Calculated properties

Q: What does r²SCAN give for BaIn2Sn6 [Immm]?
A: The calculated band gap is 0.00 eV.

Q: What does r2SCAN+rVV10 give for CsLiMg₂Cl₆ [C2/c, monoclinic]?
A: The quadrupole coupling size (Li) is 0.034 MHz, the highest NQR line (Li) is 0.017 MHz, the field gradient Vzz (Mg) is 1.29 ×10²¹ V/m², the field gradient's asymmetry (Mg) is 0.50, the quadrupole coupling size (Mg) is 6.19 MHz and the highest NQR line (Mg) is 1.78 MHz.

Q: What does r²SCAN give for RbIF8 [P4/nmm]?
A: The mean Bader charge (Rb) is 0.95 e, the mean Bader charge (I) is 4.02 e and the mean Bader charge (F) is -0.62 e.

Q: What does r2SCAN+rVV10 give for FrPaS3 [Pm-3m]?
A: The field gradient Vzz (Fr) is 0.00 ×10²¹ V/m², the field gradient Vzz (Pa) is 0.00 ×10²¹ V/m², the field gradient Vzz (S) is 0.024 ×10²¹ V/m², the field gradient's asymmetry (S) is 0.00, the quadrupole coupling size (S) is 0.041 MHz and the highest NQR line (S) is 0.020 MHz.

Q: What does r²SCAN give for Zr2ZnGa2 [C2/m]?
A: The formation energy is -0.60 eV per atom.

Task: estimate the r²SCAN result for PrPS [Pnma, orthorhombic].
Answer: shear modulus 47.4 GPa, Young's modulus 118 GPa, Poisson ratio 0.25, density 4.99 g/cm³, hydrostatic bulk modulus 77.7 GPa and universal anisotropy index 0.37

Q: What does r²SCAN give for RbLiTb₂S₄ [Cmcm, orthorhombic]?
A: The electron mass (along a) is 0.29 m_e, the electron mass (along b) is 0.79 m_e and the electron mass (along c) is 1.8 m_e.

Q: What does r²SCAN give for Rh₅Al [Cmmm, orthorhombic]?
A: The absorption of a small sphere in water (400 to 700 nm) is 9.5 μm²/μm³ and the absorption of a small sphere in water (700 to 1350 nm) is 2.1 μm²/μm³.